Calculated properties

| formula | space group | theory | formation energy [eV/atom] |
|---|---|---|---|
| C15 Laves phase Pt2Ba | - | DFT-PBE | -0.77 |
| ScCdCsSe3 | Cmcm, orthorhombic | DFT (r2SCAN) | -1.47 |
| AlSrSiH | P3m1, trigonal | DFT (r2SCAN) | -0.53 |
| RbZn2Bi2 | P4/nmm | r²SCAN+rVV10 | -0.21 |